First-principles data

According to B2GP-PLYP-D3(BJ)//ωB97X-D3(BJ), the gas-phase dissociative electron attachment e⁻ + W(PF3)4 → W(PF3)3⁻ + PF3 (remark: not checked against measurements) has a thermochemical threshold E_th(0 K) of -0.35 eV.

According to ωB97M-V//ωB97X-D3(BJ), the gas-phase dissociative electron attachment e⁻ + YCl2(OSiMe3) → YCl2 + OSiMe3⁻ (remark: not checked against measurements) has a thermochemical threshold E_th(0 K) of 2.95 eV.

At the ωB97M-V//ωB97X-D3(BJ) level, the gas-phase dissociative ionization e⁻ + ScH(tBu)2 → Sc(tBu)2⁺ (rearranged) + H + 2 e⁻ (remark: not checked against measurements) shows a thermochemical threshold E_th(0 K) of 8.11 eV.

According to B2GP-PLYP-D3(BJ)//ωB97X-D3(BJ), the gas-phase dissociative electron attachment e⁻ + SeMe(NHtBu) → Se(NHtBu) + CH3⁻ (remark: not checked against measurements) has a thermochemical threshold E_th(0 K) of 2.22 eV.

At the ωB97M-V//ωB97X-D3(BJ) level, the gas-phase dissociative ionization e⁻ + BMe(NMe2)2 → BMe(NMe2) + NMe2⁺ (rearranged) + 2 e⁻ (remark: not checked against measurements) shows a thermochemical threshold E_th(0 K) of 10.47 eV.

At the CCSD(T)//ωB97X-D3(BJ) level, the gas-phase dissociative electron attachment e⁻ + GeMe3(OSiH3) → GeMe3⁻ + SiH3O (remark: not checked against measurements) shows a thermochemical threshold E_th(0 K) of 3.70 eV.

According to r²SCAN-D4//ωB97X-D3(BJ), the gas-phase dissociative ionization e⁻ + SiCl3(hfac) → SiCl2(hfac)⁺ + Cl + 2 e⁻ (hfac: hexafluoroacetylacetonato) (remark: not checked against measurements) has a thermochemical threshold E_th(0 K) of 10.01 eV.

At the B2GP-PLYP-D3(BJ)//ωB97X-D3(BJ) level, the gas-phase dissociative electron attachment e⁻ + SbH(tBu)2 → Sb(tBu)2⁻ + H (remark: not checked against measurements) shows a thermochemical threshold E_th(0 K) of 1.66 eV.